When GeSi3 (space group #160) is calculated with PBEsol, the computed minimum direct energy gap is 1.063 eV.

We ran PBE on BaSrCd4As4 (space group #164) and found that its computed minimum direct energy gap is 0.146 eV.

When Ge3Si3N8 (space group Pm) is calculated with LDA, the computed minimum direct energy gap is 3.396 eV.

We ran rev-vdW-DF2 on PbGeCl2I2 (space group #166) and found that its computed minimum direct energy gap is 1.331 eV.

When WMoTe4 (space group #8) (uniaxial [010] strain of -1.6%) is calculated with PBE, the computed minimum direct energy gap is 0.935 eV.

We ran GW (G₀W₀@PBE) on ScGaO3 (space group #161) and found that its computed minimum direct energy gap is 5.164 eV.

We ran HSE06@PBE on CsKSn2I6 (space group #123) and found that its computed minimum direct energy gap is 0.603 eV.

We ran PBE+D4 on C (space group #227) ([110], [001] shear strain component = +5.4%) and found that its computed minimum direct energy gap is 4.704 eV. In experiments on unstrained C (diamond, Fd-3m), the smallest direct gap is 7.4 eV (300 K).